First-principles data

Ta3VS6 (space group P6_322) by r2SCAN → N(E_F) 0.059 per eV per atom
Sr2Sn3Ge (space group Imm2) by r2SCAN → N(E_F) 0.35 per eV per atom